First-principles data

DFT (PBE) predicts that Co$_{6}$NbTa (P4/mmm) ([110], [001] shear strain component = +1.5%) has a total energy per atom referenced to zero strain of 1.423 meV per atom and a stress in shear of 2.519 GPa.